crystal; symmetry; case; method; remark; result
tungsten carbide (WC); No. 187; H randomly substituted for C, concentration 24% on the carbon sublattice, 11.8 per 100 sites overall; DFT (PBEsol); not fully relaxed; "closest H···H contact 1.92 Å; shortest H–C distance 2.16 Å; shortest H–W distance 1.79 Å; closest C···C contact 2.76 Å; shortest C–W distance 2.10 Å; closest W···W contact 2.60 Å"
tantalum (Ta); No. 229; randomly distributed H interstitials, 6.0 defects per 100 lattice sites; DFT (PBEsol); -; "closest H···H contact 2.30 Å; shortest H–Ta distance 1.89 Å; closest Ta···Ta contact 2.73 Å"